Compound & Symmetry & Case & Method & Remark & Result \\
\hline
ordered NaTa$_{0.5}$Nb$_{0.5}$O$_{3}$ & R3 & +2% biaxial strain parallel to (0001) & DFT-PBEsol & - & total energy per atom referenced to zero strain 6.790 meV per atom; average in-plane stress (tensile positive) 4.706 GPa \\
4H-Ge & - & +2.4% biaxial strain parallel to (0001) & RPBE & doubtful & total energy per atom referenced to zero strain 10.75 meV per atom \\
HfO$_{7}$Sr$_{3}$Ti & I4mm & +2.4% equibiaxial strain in (001), other strain components zero & DFT-r2SCAN & - & total energy per atom referenced to zero strain 16.48 meV per atom; average in-plane stress (tensile positive) 7.746 GPa \\
ZrPtS4 & - & sheet, +1% uniaxial strain in its plane, at right angles to a shortest lattice vector & SevenNet-0 (machine-learned potential) & - & total energy per atom referenced to zero strain 0.376 meV per atom; uniaxial stress as force per unit width (positive for tension) 0.327 N/m \\
AgAu$_{4}$ & C2/m & [010] axis strained uniaxially by +1% & PET-OMAD-S (machine-learned potential) & - & total energy per atom referenced to zero strain 0.424 meV per atom; uniaxial stress (tension positive) 0.752 GPa \\
ordered K$_{0.5}$Na$_{0.5}$ZnF$_{3}$ & Fm$\bar{3}$m & [001] axis strained uniaxially by +3% & PW91 & - & total energy per atom referenced to zero strain 4.091 meV per atom; uniaxial stress (tension positive) 2.922 GPa \\
Bi$_{2}$CaMg$_{2}$ & P$\bar{3}$m1 & [1$\bar{1}$00] axis strained uniaxially by +1% & PET-OMat-S (machine-learned potential) & - & total energy per atom referenced to zero strain 0.482 meV per atom; uniaxial stress (tension positive) 0.507 GPa \\
O$_{6}$Si$_{2}$Zr & C2 & [100] axis strained uniaxially by +1% & RPBE & - & total energy per atom referenced to zero strain 0.346 meV per atom; uniaxial stress (tension positive) 0.661 GPa \\
KLaO$_{6}$Ti$_{2}$ & Pmm2 & [001] axis strained uniaxially by -2.4% & DFT-PBE & - & total energy per atom referenced to zero strain 2.140 meV per atom; uniaxial stress (tension positive) -2.284 GPa \\
LaYSc2O6 & P-6m2 & +1% uniaxial strain along [1-100] & PET-OMAD-S (machine-learned potential) & - & total energy per atom referenced to zero strain 0.668 meV per atom; uniaxial stress (tension positive) 1.546 GPa \\
O$_{4}$SiTi & Cmmm & -2.25% biaxial strain parallel to (010) & PET-OMat-S (machine-learned potential) & - & total energy per atom referenced to zero strain 23.10 meV per atom; average in-plane stress (tensile positive) -18.42 GPa \\
ordered In$_{0.8}$Ga$_{0.2}$P$_{0.2}$Sb$_{0.8}$ & Cm & -2% biaxial strain parallel to (010) & DFT-PBE & - & total energy per atom referenced to zero strain 7.677 meV per atom; average in-plane stress (tensile positive) -1.747 GPa \\
Cd2Mn2SeTe3 & Cm & +4.5% biaxial strain in the (001) plane & SevenNet-0+D3(BJ) (machine-learned potential) & - & total energy per atom referenced to zero strain 11.62 meV per atom; average in-plane stress (tensile positive) 1.383 GPa \\
MoO$_{3}$ & - & two-dimensional crystal, +2% equibiaxial in-plane strain & WC & - & total energy per atom referenced to zero strain 7.494 meV per atom; mean in-plane 2D stress (positive = tensile) 3.103 N/m \\
ordered CdS$_{0.4}$Se$_{0.4}$Te$_{0.2}$ & I$\bar{4}$m2 & [001] axis strained uniaxially by -1.5% & PET-OMat-S (machine-learned potential) & - & total energy per atom referenced to zero strain 0.490 meV per atom; uniaxial stress (tension positive) -0.356 GPa \\
cubic F$_{6}$K$_{2}$Si & - & [001] axis strained uniaxially by +1.6% & BLYP & - & total energy per atom referenced to zero strain 0.373 meV per atom; uniaxial stress (tension positive) 0.546 GPa \\
InLuV & Fmm2 & +0.75% biaxial strain parallel to (010) & MACE-MPA-0 (machine-learned potential) & - & total energy per atom referenced to zero strain 0.920 meV per atom; average in-plane stress (tensile positive) 0.905 GPa \\
Ge3Si2 & R-3m & +2.4% biaxial strain in the (0001) plane & DFT-r2SCAN & - & total energy per atom referenced to zero strain 15.16 meV per atom; average in-plane stress (tensile positive) 4.466 GPa \\
ordered NbAs$_{0.5}$P$_{0.5}$ & Cc & +0.8% biaxial strain parallel to (001) & DFT-PBEsol & - & total energy per atom referenced to zero strain 2.047 meV per atom; average in-plane stress (tensile positive) 2.598 GPa \\
GeIrNiSi & Pmc2$_{1}$ & [001] axis strained uniaxially by +1.2% & DFT-PBEsol & doubtful & total energy per atom referenced to zero strain 1.331 meV per atom \\
HfO$_{4}$Sn & Cmmm & +3% equibiaxial strain in (001), other strain components zero & DFT-PBE & - & total energy per atom referenced to zero strain 25.01 meV per atom; average in-plane stress (tensile positive) 10.07 GPa \\
ordered Mg$_{0.5}$Zn$_{0.5}$O & Cm & under +3% shear between [100] and [010] & rigid-ion Morse (force field) & - & total energy per atom referenced to zero strain 1.339 meV per atom; stress in shear 1.210 GPa \\
H$_{6}$LaNd & R$\bar{3}$m & -3% strain along the [11$\bar{2}$0] axis, no transverse cell relaxation & PET-OMat-S (machine-learned potential) & - & total energy per atom referenced to zero strain 4.871 meV per atom; uniaxial stress (tension positive) -5.093 GPa \\
S & P3$_{1}$21 & +0.75% biaxial strain parallel to (0001) & PBE+D3(BJ) & - & total energy per atom referenced to zero strain 0.018 meV per atom; average in-plane stress (tensile positive) 0.128 GPa \\
InSn & P63/mmc & +0.5% biaxial strain in the (11-20) plane & MACE-MPA-0 (machine-learned potential) & - & total energy per atom referenced to zero strain 0.068 meV per atom; average in-plane stress (tensile positive) 0.069 GPa \\
LuO$_{8}$ScTa$_{2}$ & P2 & -1.5% biaxial strain parallel to (001) & MACE-MPA-0+D3(BJ) (machine-learned potential) & - & total energy per atom referenced to zero strain 4.752 meV per atom; average in-plane stress (tensile positive) -4.300 GPa \\
HfO$_{2}$ & P4$_{2}$/nmc & -3% biaxial strain parallel to (001) & DFT-PBE & - & total energy per atom referenced to zero strain 37.66 meV per atom; average in-plane stress (tensile positive) -18.83 GPa \\
NaLiTaNbO6 & R3 & +3.6% uniaxial strain along [0001], other dimensions held & DFT-PBE & - & total energy per atom referenced to zero strain 0.736 meV per atom; uniaxial stress (tension positive) 0.818 GPa \\
MoSi$_{6}$W$_{2}$ & C222 & +0.5% biaxial strain parallel to (010) & DFT-PBEsol & - & total energy per atom referenced to zero strain 1.046 meV per atom; average in-plane stress (tensile positive) 2.594 GPa \\
AlGa$_{2}$Sb$_{3}$ & I$\bar{4}$m2 & under +2.25% shear between [110] and [001] & DFT-PBE & - & total energy per atom referenced to zero strain 1.706 meV per atom; stress in shear 0.807 GPa \\
ordered Mg$_{0.5}$Cd$_{0.5}$Ga$_{2}$O$_{4}$ & F$\bar{4}$3m & -2% biaxial strain parallel to (001) & DFT-PBE & - & total energy per atom referenced to zero strain 5.006 meV per atom; average in-plane stress (tensile positive) -3.452 GPa \\
TeO2 & P43212 & -0.8% biaxial strain in the (001) plane & DFT-PBE & - & total energy per atom referenced to zero strain 0.664 meV per atom; average in-plane stress (tensile positive) -0.566 GPa \\